Computed values

Calculations on the gas-phase reaction Al(N(CH3)2)2Cp → Al(N(CH3)2)2 + Cp with CCSD(T)//PBE0-D3(BJ) (remark: not checked against measurements) yield a reaction enthalpy at 298 K of 317.3 kJ mol⁻¹. With r2SCAN-D4//PBE0-D3(BJ), we obtain for the gas-phase reaction SiH2Br2 + HF → SiH2FBr + HBr a reaction enthalpy at 298 K of -47.7 kJ mol⁻¹. With ωB97M(2)//PBE0-D3(BJ), we obtain for the gas-phase reaction IrF3 → IrF2 + F (remark: not checked against measurements) a reaction enthalpy at 298 K of 302.2 kJ mol⁻¹. With ωB97M(2)//PBE0-D3(BJ), we obtain for the gas-phase reaction cyclo[C(CH3)CH2CH2CHCHCH] → cyclo[C(CH3)CH2CHCHCHCH] + H a reaction enthalpy at 298 K of 316.1 kJ mol⁻¹. Calculations on the gas-phase reaction Ni(dmap)2 → NiH(dmap) + CH3N(CH3)CH2C(CH3)O (dmap: 1-dimethylamino-2-propoxide) with r2SCAN-D4//PBE0-D3(BJ) (remark: not checked against measurements; a ground state's spin is unsure) yield a reaction enthalpy at 298 K of 238.8 kJ mol⁻¹. With optB88-vdW//PBE0-D3(BJ), we obtain for the gas-phase reaction WO2I → WO2 + I (remark: not checked against measurements) a reaction enthalpy at 298 K of 317.5 kJ mol⁻¹. Calculations on the gas-phase reaction SiH3(NMe2) + NH3 → SiH2(NH2)(NMe2) + H2 with PBE0-D3(BJ) yield a reaction enthalpy at 298 K of -49.8 kJ mol⁻¹ and an entropy of reaction at 298 K and 1 bar of -28 J/(mol K). Calculations on the gas-phase reaction HfCl3(NMe2) → HfHCl3 + MeN=CH2 with CCSD(T)//PBE0-D3(BJ) (remark: not checked against measurements) yield a reaction enthalpy at 298 K of 231.8 kJ mol⁻¹. With PW6B95-D3(BJ)//ωB97X-D3(BJ), we obtain for the abstraction MoCl$_{4}$(g) + CH$_{3}$(g) → MoCl$_{3}$(g) + CH$_{3}$Cl(g) (remark: the same calculation in ωB97M-V missed its lab check on transition metals' reaction enthalpies) an enthalpy of reaction at 298 K of -15.7 kJ mol⁻¹. Calculations on the gas-phase reaction W(OiPr)6 → WH(OiPr)5 + Me2CO with PBE0-D3(BJ) (remark: not checked against measurements) yield a reaction enthalpy at 298 K of 153.5 kJ mol⁻¹ and an entropy of reaction at 298 K and 1 bar of 219 J/(mol K). Calculations on the gas-phase protolysis NbI5 + HCOOH → Nb(HCOO)I4 + HI with CCSD(T)//ωB97X-D3(BJ) (remark: the same calculation in ωB97M-V missed its lab check on transition metals' reaction enthalpies) yield an enthalpy of reaction at 298 K of -9.7 kJ mol⁻¹. Calculations on the gas-phase reaction Mo(OtBu)5 → Mo(OH)(OtBu)4 + Me2C=CH2 with r2SCAN-D4//PBE0-D3(BJ) (remark: not checked against measurements) yield a reaction enthalpy at 298 K of 52.8 kJ mol⁻¹. Calculations on the gas-phase reaction CH3CHNCH3 → CH3CHNCH2 + H with r2SCAN-D4//PBE0-D3(BJ) (remark: not checked against measurements) yield a reaction enthalpy at 298 K of 341.9 kJ mol⁻¹. With PBE0-D3(BJ)//ωB97X-D3(BJ), we obtain for the gas-phase proton-transfer reaction IrH(CO)$_{4}$ + N$_{2}$H$_{4}$ → Ir(NH$_{2}$NH)(CO)$_{4}$ + H$_{2}$ (remark: the same calculation in ωB97M-V missed its lab check on transition metals' reaction enthalpies; a species has a lower, rearranged form) an enthalpy of reaction at 298 K of 106.6 kJ mol⁻¹. With ωB97M-V//ωB97X-D3(BJ), we obtain for the gas-phase formation of Rh(SiCl$_{3}$)(CO)$_{2}$ and SiCl$_{4}$ from RhCl(CO)$_{2}$ and Si$_{2}$Cl$_{6}$ by silylation (remark: not checked against measurements) an enthalpy of reaction at 298 K of -89.4 kJ mol⁻¹, a reaction free energy ΔG at 100 °C and 1 bar of -85.4 kJ mol⁻¹, a reaction free energy ΔG at 200 °C and 1 bar of -84.7 kJ mol⁻¹, a reaction free energy ΔG at 300 °C and 1 bar of -84.2 kJ mol⁻¹ and a reaction free energy ΔG at 400 °C and 1 bar of -83.7 kJ mol⁻¹. With ωB97M-V//ωB97X-D3(BJ), we obtain for gas-phase ligand exchange between Al(CH$_{3}$)$_{2}$Cl and Al(C$_{2}$H$_{5}$)$_{3}$ to form Al(C$_{2}$H$_{5}$)(CH$_{3}$)$_{2}$ and Al(C$_{2}$H$_{5}$)$_{2}$Cl (remark: not checked against measurements) an enthalpy of reaction at 298 K of -1.3 kJ mol⁻¹, a reaction free energy ΔG at 100 °C and 1 bar of -3.9 kJ mol⁻¹, a reaction free energy ΔG at 200 °C and 1 bar of -4.7 kJ mol⁻¹, a reaction free energy ΔG at 300 °C and 1 bar of -5.5 kJ mol⁻¹ and a reaction free energy ΔG at 400 °C and 1 bar of -6.4 kJ mol⁻¹. With r2SCAN-D4//ωB97X-D3(BJ), we obtain for the gas-phase reaction Si(OCH3)3(CH2CH2CH3) + Si(O)(OSiH3)3 → Si(OCH3)3(CH2CH2CH2) + Si(OH)(OSiH3)3 (second reactant: a molecular model of a non-bridging oxygen, which is an Si-O radical; surface modeled: silica) (remark: not checked against measurements) an enthalpy of reaction at 298 K of -89.6 kJ mol⁻¹. With r2SCAN-D4//ωB97X-D3(BJ), we obtain for the gas-phase formation of In(SiH$_{3}$)(CH$_{3}$)$_{2}$ and SiH$_{3}$CH$_{3}$ from In(CH$_{3}$)$_{3}$ and Si$_{2}$H$_{6}$ by silylation (remark: not checked against measurements) an enthalpy of reaction at 298 K of -45.8 kJ mol⁻¹. Calculations on the gas-phase reaction La(OiPr)3 → LaH(OiPr)2 + Me2CO with ωB97M-V//PBE0-D3(BJ) (remark: not checked against measurements) yield a reaction enthalpy at 298 K of 228.5 kJ mol⁻¹, a reaction Gibbs free energy at 298 K and 1 bar of 176 kJ mol⁻¹, a reaction Gibbs free energy at 500 K and 1 bar of 137 kJ mol⁻¹ and a reaction Gibbs free energy at 700 K and 1 bar of 99 kJ mol⁻¹. Calculations on the gas-phase reaction ZnMe(nPr) → ZnHMe + propene with PBE0-D3(BJ) (remark: not checked against measurements) yield a reaction enthalpy at 298 K of 102.7 kJ mol⁻¹ and an entropy of reaction at 298 K and 1 bar of 138 J/(mol K). Calculations on the gas-phase reaction Ti(NEt2)(OMe)3 → TiH(OMe)3 + EtN=CHMe with PBE0-D3(BJ) (remark: not checked against measurements) yield a reaction enthalpy at 298 K of 174.4 kJ mol⁻¹ and an entropy of reaction at 298 K and 1 bar of 179 J/(mol K). Calculations on the gas-phase reaction Ru(EtCp)(dmpd) → Ru(EtCp) + dmpd (dmpd: 2,4-dimethylpentadienyl) with ωB97M(2)//PBE0-D3(BJ) (remark: not checked against measurements; far from the other functionals) yield a reaction enthalpy at 298 K of 561.3 kJ mol⁻¹. Calculations on the gas-phase reaction Si(CH3)3(OH) → C2H6 + Si(CH3)(OH) with CCSD(T)//PBE0-D3(BJ) (remark: not checked against measurements) yield a reaction enthalpy at 298 K of 229.6 kJ mol⁻¹. Calculations on the gas-phase reaction cyclo[C(CH2CH3)(SiH3)CHCHCHCH] → EtCp + SiH3 with RPBE//PBE0-D3(BJ) (remark: not checked against measurements) yield a reaction enthalpy at 298 K of 220.5 kJ mol⁻¹. Calculations on the gas-phase reaction Mo(EtCp)2H2 → Mo(EtCp)2 + H2 with ωB97M(2)//PBE0-D3(BJ) (remark: not checked against measurements) yield a reaction enthalpy at 298 K of 135.9 kJ mol⁻¹. Calculations on the gas-phase reaction MoOCl3 + NH3 → MoOCl2(NH2) + HCl with CCSD(T)//PBE0-D3(BJ) (remark: not checked against measurements) yield a reaction enthalpy at 298 K of 32.3 kJ mol⁻¹. Calculations on the gas-phase reaction Sc(NEtMe)3 + H2O → Sc(NEtMe)2(OH) + HNEtMe with CCSD(T)//PBE0-D3(BJ) (remark: not checked against measurements) yield a reaction enthalpy at 298 K of -63.2 kJ mol⁻¹. With ωB97M-V//PBE0-D3(BJ), we obtain for the gas-phase reaction Zr(NMe2)4 + H2O → Zr(NMe2)3(OH) + HNMe2 (remark: not checked against measurements) a reaction enthalpy at 298 K of -64.1 kJ mol⁻¹, a reaction Gibbs free energy at 298 K and 1 bar of -78 kJ mol⁻¹, a reaction Gibbs free energy at 500 K and 1 bar of -89 kJ mol⁻¹ and a reaction Gibbs free energy at 700 K and 1 bar of -100 kJ mol⁻¹. Calculations on the gas-phase reaction Al(N(CH3)2)F2 → Al(CH3N)F2 + CH3 with ωB97M-V//PBE0-D3(BJ) (remark: not checked against measurements) yield a reaction enthalpy at 298 K of 373.5 kJ mol⁻¹. Calculations on the gas-phase reaction Ru(iPr-amd)2 + H2O → Ru(OH)(iPr-amd) + HiPr-amd (iPr-amd: N,N'-diisopropylacetamidinato) with ωB97M-V//PBE0-D3(BJ) (remark: not checked against measurements) yield a reaction enthalpy at 298 K of 115.6 kJ mol⁻¹, a reaction Gibbs free energy at 298 K and 1 bar of 90 kJ mol⁻¹, a reaction Gibbs free energy at 500 K and 1 bar of 74 kJ mol⁻¹ and a reaction Gibbs free energy at 700 K and 1 bar of 58 kJ mol⁻¹. Calculations on the gas-phase reaction GeH4 → GeH2 + H2 with PBE0-D3(BJ) (remark: not checked against measurements) yield a reaction enthalpy at 298 K of 171.8 kJ mol⁻¹ and an entropy of reaction at 298 K and 1 bar of 134 J/(mol K). With RPBE//PBE0-D3(BJ), we obtain for the gas-phase reaction Al(CH3)BrCl → Al(CH3)Cl + Br (remark: not checked against measurements) a reaction enthalpy at 298 K of 385.8 kJ mol⁻¹.